First-principles data

harmonic transition-state theory on RPBE//rev-vdW-DF2 predicts that the dissociation of adsorbed BBr₃ into adsorbed BBr₂ and Br on Mo(321) (remark: no saddle, as the path falls straight to the products; a reactant or product has no intact minimum; further bonds break past the saddle) has a log10 of the backward rate constant in s⁻¹ (300 °C, per site at unit coverages) of 2.6. harmonic transition-state theory on optB88-vdW//rev-vdW-DF2 gives the TiNI₂ + H → TiNI + HI reaction with all species adsorbed on N/Ti-terminated TiN(100) (remark: the same calculation in rev-vdW-DF2 missed its lab check on barriers; a lower minimum than the products' lies just after the saddle; only an estimate, as no saddle converged) a log10 of the backward rate constant in s⁻¹ (300 °C, per site at unit coverages) of 13.1. harmonic transition-state theory on RPBE//rev-vdW-DF2 predicts that the formation of Ti(CH₃)* and CH₄* from Ti(CH₃)₂* and H* on the Si-terminated (021) surface of C49-TiSi₂ (lattice constants a < c < b) (remark: the barrier may be far too high, as the path may not begin at the reactant's lowest pose; the path may not begin at the reactant's pose) has a log10 of the backward rate constant in s⁻¹ (300 °C, per site at unit coverages) of -1.8. harmonic transition-state theory on rev-vdW-DF2 gives cleavage of fluorine from surface-bound CF₃CCHC(CF₃)O, with CF₃CCHC(CF₂)O and F both staying adsorbed, on θ-CuAl₂(001) terminated by aluminum (remark: this method missed its lab check on barriers) a log10 of the backward rate constant in s⁻¹ (300 °C, per site at unit coverages) of -7.9. harmonic transition-state theory on optB88-vdW//rev-vdW-DF2 predicts that CCCC* → CCC* + C* on Si-terminated NiSi₂(111) (remark: the same calculation in rev-vdW-DF2 missed its lab check on barriers; a much lower path may exist) has a log10 of the backward rate constant in s⁻¹ (300 °C, per site at unit coverages) of 3.7. harmonic transition-state theory on optB88-vdW//rev-vdW-DF2 gives Al(CH₃CH(CH₂)CH₃)3Cl* → Al(CH₃CH(CH₂)CH₃)3* + Cl* on the Al/Ir-terminated IrAl(110) surface (remark: the same calculation in rev-vdW-DF2 missed its lab check on barriers; the barrier may be far too high, as the path may not begin at the reactant's lowest pose; only an estimate, as no saddle converged) a log10 of the backward rate constant in s⁻¹ (300 °C, per site at unit coverages) of 4.1. harmonic transition-state theory on RPBE//rev-vdW-DF2 predicts that H* + MoOCl₄* → HCl* + MoOCl₃* on Si-terminated Mo₅Si₃(110) (remark: a bond is so stretched that an adsorbate may be little more than its pieces) has a log10 of the backward rate constant in s⁻¹ (300 °C, per site at unit coverages) of -2.0. harmonic transition-state theory on rev-vdW-DF2 predicts that breakdown of Zn(C₂H₅)₂F already adsorbed on iridium (111) into Zn(C₂H₅)F* and C₂H₅* (remark: this method missed its lab check on barriers; no saddle, as the path falls straight to the products; a reactant or product has no intact minimum) has a log10 of the backward rate constant in s⁻¹ (300 °C, per site at unit coverages) of -1.2. harmonic transition-state theory on rev-vdW-DF2 predicts that the reaction Mo((CH3)3CNH2)((CH3)3CN)(NH2)* → Mo((CH3)3CN)(NH2)* + (CH3)3CNH2* on Mo/N-terminated β-Mo2N(001) (remark: this method missed its lab check on barriers; the program warned about an electronic state; the saddle is mainly another motion than the bond's breaking) has a log10 of the backward rate constant in s⁻¹ (300 °C, per site at unit coverages) of 4.3. harmonic transition-state theory on optB88-vdW//rev-vdW-DF2 gives the formation of Al(N(CH₃)₂)2Cl* and TaCl₄* from Al(N(CH₃)₂)2* and TaCl₅* on the Al termination of Al₃Ta(110) (remark: the same calculation in rev-vdW-DF2 missed its lab check on barriers; the program warned about an electronic state) a log10 of the backward rate constant in s⁻¹ (300 °C, per site at unit coverages) of -1.2. harmonic transition-state theory on rev-vdW-DF2 predicts that CH₂C(O)CHC(CH₂)O* dissociation into CH₂CCHC(CH₂)O* + O* on ScSi(010) (Sc/Si termination, c < a < b setting) (remark: this method missed its lab check on barriers; the program warned about an electronic state) has a log10 of the backward rate constant in s⁻¹ (300 °C, per site at unit coverages) of -1.3. harmonic transition-state theory on rev-vdW-DF2 predicts that the surface reaction SiCH₂CHCH₂* → CH₂CHCH₂* + Si* on the Ni-terminated δ-Ni₂Si(100) surface (axes b < a < c) (remark: this method missed its lab check on barriers; the surface itself rearranges) has a log10 of the backward rate constant in s⁻¹ (300 °C, per site at unit coverages) of 5.4.